[r2SCAN+rVV10] In4La (Cmmm): net magnetic moment μ = 0.0 μ_B/atom
[r2SCAN meta-GGA] AsMgPSn (Cc): net magnetic moment μ = 0.0 μ_B/atom
[r2SCAN meta-GGA] OSn3Ti5 (P63/mcm): net magnetic moment μ = 0.0 μ_B/atom
[r2SCAN meta-GGA] BLaPtRh3 (P6/mmm): net magnetic moment μ = 0.0 μ_B/atom
[r2SCAN+rVV10] BaBi2S4 (P-6): net magnetic moment μ = 0.0 μ_B/atom
[r2SCAN meta-GGA] Cu6MgS6 (R-3m): net magnetic moment μ = 0.0 μ_B/atom
[HSE06 hybrid DFT] Cd2GeN4Sn (Pmn21): net magnetic moment μ = 0.0 μ_B/atom
[r2SCAN meta-GGA] MnZn13 (C2/m): net magnetic moment μ = 0.0 μ_B/atom
[r2SCAN+rVV10] K3P (P63/mmc): net magnetic moment μ = 0.0 μ_B/atom
[r2SCAN+rVV10] CSeY2 (P63/mmc): net magnetic moment μ = 0.0 μ_B/atom
[HSE06 hybrid DFT] MnIn7V8O32 (P-1) (remark: the magnetic order is undecided): net magnetic moment μ = 0.1 μ_B/atom
[r2SCAN+rVV10] B4NiY (I4/mmm): net magnetic moment μ = 0.0 μ_B/atom
[HSE06 hybrid DFT] Sc11InAl12N24 (Pm): net magnetic moment μ = 0.0 μ_B/atom
[r2SCAN+rVV10] As3Cd2NSn2 (C2): net magnetic moment μ = 0.0 μ_B/atom
[r2SCAN meta-GGA] AuMn31N32 (I4/mmm) (remark: the magnetic order is undecided): net magnetic moment μ = 0.1 μ_B/atom
[r2SCAN meta-GGA] B4CaFe4 (P42/n): net magnetic moment μ = 0.0 μ_B/atom